Calculations on a surface Ti atom (bonded to 5 N, and to Si of the adsorbate; level with the adsorbate-free surface's top heavy atom) beside the adsorbed product of the step SiH2I2 → SiH2I* + I* on clean (100)-oriented TiN surface (coverage 0.86 per nm²) with PBEsol ΔSCF on r²SCAN+rVV10 geometries (remark: its lab check passed, but had no case like this; the program warned about the relaxation's electronic state; the product may have lower forms) yield a Ti 2p3/2 chemical shift referenced to the substrate's own Ti 2p3/2 line of 0.04 eV.